Calculated properties

DFT-HSE06 run on AgAu2Y3Cd2Mg in Amm2, #38, Amm2 order with 33% unlike pairs finished: calculated bandgap = 0.00 eV